Calculated properties

La6ZnGe2 [Immm]; r²SCAN; mean Bader basin volume (La): 30.7 Å³; mean Bader basin volume (Zn): 35.1 Å³; mean Bader basin volume (Ge): 30.5 Å³
PaHSeI [R3m]; r2SCAN+rVV10; mean Bader basin volume (Pa): 19.8 Å³; mean Bader basin volume (H): 6.8 Å³; mean Bader basin volume (Se): 33.2 Å³; mean Bader basin volume (I): 38.9 Å³
YPd5Si [P4/mmm]; r²SCAN; mean Bader basin volume (Y): 13.1 Å³; mean Bader basin volume (Pd): 18.1 Å³; mean Bader basin volume (Si): 10.3 Å³
ZrRhSn [P-62c]; r²SCAN; mean Bader basin volume (Zr): 14.5 Å³; mean Bader basin volume (Rh): 21.6 Å³; mean Bader basin volume (Sn): 20.8 Å³